V-Hg compound V7Hg2 in I4/mmm by r2SCAN → mean atomic volume 15 Å3/atom